Calculated properties

Ga3Pt2Y (P6/mmm) by PBEsol => second-order elastic constant C33 290.2 GPa, second-order elastic constant C44 57.22 GPa, intraband plasma frequency ωp (isotropic average) 5.500 eV, basal-plane Drude plasma energy ħω_p 5.326 eV, c-axis Drude plasma frequency 5.832 eV, orientationally averaged ρλ figure of merit 13.36 10⁻¹⁶ Ω m²
AlGa5InP7 (R3m) by PBEsol => second-order elastic constant C33 166.1 GPa, second-order elastic constant C44 41.37 GPa, Poisson's ratio (Voigt–Reuss–Hill average) 0.257, Vickers hardness HV from an empirical formula 7.152 GPa, longitudinal sound velocity vl (polycrystalline) 6.003 km/s, vt (polycrystal) 3.434 km/s
SrScSb (I4/mmm) by SG4 => second-order elastic constant C33 88.35 GPa, second-order elastic constant C44 24.61 GPa, Poisson's ratio (Voigt–Reuss–Hill average) 0.250, longitudinal sound velocity vl (polycrystalline) 4.202 km/s, vt (polycrystal) 2.427 km/s, elastic Debye temperature θD 259.9 K
HfZnSb (P4/nmm) by PBEsol => second-order elastic constant C33 196.6 GPa, second-order elastic constant C44 49.88 GPa, Poisson's ratio (Voigt–Reuss–Hill average) 0.275, longitudinal sound velocity vl (polycrystalline) 3.938 km/s, vt (polycrystal) 2.194 km/s, elastic Debye temperature θD 265.9 K
Al4CuIr2Ru (P4mm) by PBEsol => second-order elastic constant C33 273.6 GPa, second-order elastic constant C44 128.6 GPa, Poisson's ratio (Voigt–Reuss–Hill average) 0.271, longitudinal sound velocity vl (polycrystalline) 5.816 km/s, vt (polycrystal) 3.258 km/s, elastic Debye temperature θD 457.0 K
GaZr5 (P4/mmm) by PBEsol => second-order elastic constant C33 124.1 GPa, second-order elastic constant C44 50.19 GPa, Poisson's ratio (Voigt–Reuss–Hill average) 0.358, longitudinal sound velocity vl (polycrystalline) 4.580 km/s, vt (polycrystal) 2.152 km/s, elastic Debye temperature θD 261.4 K
TaMoC2 (P63/mmc) by PBEsol => second-order elastic constant C33 806.6 GPa, second-order elastic constant C44 218.0 GPa, Poisson's ratio (Voigt–Reuss–Hill average) 0.242, longitudinal sound velocity vl (polycrystalline) 7.350 km/s, vt (polycrystal) 4.287 km/s, elastic Debye temperature θD 640.9 K
HfCaSb (P4/nmm) by HSE06 => second-order elastic constant C33 115.8 GPa, second-order elastic constant C44 38.60 GPa, Poisson's ratio (Voigt–Reuss–Hill average) 0.240, longitudinal sound velocity vl (polycrystalline) 4.118 km/s, vt (polycrystal) 2.408 km/s, elastic Debye temperature θD 267.5 K